DFT results

EV93 predicts that Zr2CoGa3(10-10) surface (P6_3/mmc, No. 194) (4.5 Å thick) has a density of states within about 0.2 eV of the Fermi energy of 0.903 states/eV per atom and a maximum local spin moment of 1.069 μB.
HSE predicts that a (11-20) surface slab of CaPtAl2 (thickness: approx. 9 Å, indexing: ordered cell, substitution: Mg for outermost Al) has a density of states within about 0.2 eV of the Fermi energy of 0.444 states/eV per atom.
HSE03 gives YNiCuSi2 (I-4m2, No. 119) a density of states within about 0.2 eV of the Fermi energy of 0.304 states/eV per atom.
vdW-DF2 predicts that Y5Bi4Se (I4/m, No. 87) has a density of states within about 0.2 eV of the Fermi energy of 0.264 states/eV per atom.
r²SCAN gives Mn2FeGa (F-43m, No. 216) a density of states within about 0.2 eV of the Fermi energy of 0.585 states/eV per atom, a mean Fermi velocity ⟨vF⟩ of 2.158 10⁵ m/s, an electron spin polarization in an energy window around EF of 53.97 % and a maximum local spin moment of 3.124 μB.
r²SCAN gives BaZrP2(11-20) surface (R-3m, No. 166) (9.8 Å thick) a density of states within about 0.2 eV of the Fermi energy of 0.189 states/eV per atom.
GGA-PBEsol gives CaPtGa2 (Cmcm, No. 63) a density of states within about 0.2 eV of the Fermi energy of 0.429 states/eV per atom, an arithmetic mean of the Voigt and Reuss shear moduli of 35.34 GPa, a Young's modulus E in the Hill approximation of 91.25 GPa, a ν (Hill average) of 0.291, an isotropic aggregate VP of 3.788 km/s and a shear sound speed (polycrystalline) of 2.056 km/s.
r²SCAN+SOC predicts that the (101) surface of Pt3Ag2 (I4/mmm) (8.3 Å film) has a density of states within about 0.2 eV of the Fermi energy of 0.763 states/eV per atom.